DFT results

DFT-PBEsol gives In2GaAlSbAs2P (Cm) a shear modulus (Hill average) of 30.95 GPa, a Young's modulus (Hill average) of 79.14 GPa, a highest zone-centre vibration of the computed cell of 352.5 cm⁻¹, an energy of mixing from In2GaAlAs3P and In2GaAlSb3P in the Cm structure of 18.76 meV/atom, a Poisson's ratio (Hill average) of 0.278 and a Vickers hardness (empirical estimate) of 4.674 GPa.
DFT-HSE06 predicts that Hg2Mg2Se3Te (P-4m2) has a formation energy of -0.84 eV/atom.